Calculated properties

HfGeTe4 (space group Cmc21, orthorhombic), (110)-oriented surface, film 7.7 angstroms in thickness / GGA-PBE / average nearest-neighbor distance ⟨d_NN⟩: 2.730 Å / vertical distance between the film's topmost and bottommost nuclei: 7.629 Å / separation of the closest pair of atoms: 2.580 Å
GaAlN2 (space group P4/mmm), neutral Ga vacancy, under +0.8% of biaxial strain in the (001) plane, 32-atom cell / LDA (remark: doubtful: the moment doesn't fit the electron count, so bands are partly filled on this k-mesh) / calculated largest gap near E_F: 0.857 eV / calculated electronic gap between occupied and empty levels: 0.000 eV
HfSnO4 (space group P2/c, monoclinic) / GGA-PBE / mean separation ⟨d⟩ between tin and its 6 closest neighbors: 2.097 Å
TiNbGe4 (space group F222, orthorhombic), (110)-oriented surface, film 6.6 angstroms in thickness / GGA-PBE / surface energy: 1.31 J m⁻²